r2SCAN predicts that Pd8Al7Ga [Cmmm, orthorhombic] (middle pair) has a closest separation of the Ga atom pair of 4.316 angstrom.
r2SCAN predicts that Ge3Ga2Si31 [Cm] (close pair) has a closest separation of the Ga atom pair of 2.452 angstrom.